Simulation summary

According to GGA-PBEsol, tetragonal GaAu3Se4 (I-42m) has a formation energy per atom of -0.08 eV atom⁻¹. According to HSE, tetragonal AgRbC2 (P4_2/mmc) has a formation energy per atom of 0.35 eV atom⁻¹.